Calculated properties

According to r²SCAN, tetragonal BeZn₃Se₄ in I4̄2m has a m*_DOS (electrons) of 0.16 mₑ, a conduction-band effective DOS at 300 K of 1.7e+18 cm⁻³, an energy of the next conduction band above the lowest one of 0.73 eV, a mh* of 0.65 mₑ, a hole DOS mass mdh of 1.5 mₑ and an effective DOS Nv (T = 300 K) of 4.6e+19 cm⁻³.
According to r2SCAN+rVV10, monoclinic CuPbRbCl₆ in C2 has a m*_DOS (electrons) of 13 mₑ, a conduction-band effective DOS at 300 K of 1.1e+21 cm⁻³, a splitting between the lowest CB and the next like-spin CB of 0.32 eV, a mh* of 8.9 mₑ, a hole DOS mass mdh of 6.8 mₑ and an effective DOS Nv (T = 300 K) of 4.4e+20 cm⁻³.
According to r2SCAN+rVV10, tetragonal TiAg₂K₂S₄ in P4₂/mcm has a m*_DOS (electrons) of 1.4 mₑ, a conduction-band effective DOS at 300 K of 4.3e+19 cm⁻³, an energy of the next conduction band above the lowest one of 0.14 eV, a mh* of 0.69 mₑ, a hole DOS mass mdh of 0.75 mₑ and an effective DOS Nv (T = 300 K) of 1.6e+19 cm⁻³.
According to r²SCAN, orthorhombic SnO₂ (tin(IV) oxide) in Pnma has a m*_DOS (electrons) of 0.28 mₑ, a conduction-band effective DOS at 300 K of 3.7e+18 cm⁻³, an energy of the next conduction band above the lowest one of 1.72 eV, a mh* of 9.3 mₑ, a hole DOS mass mdh of 15 mₑ and an effective DOS Nv (T = 300 K) of 1.5e+21 cm⁻³.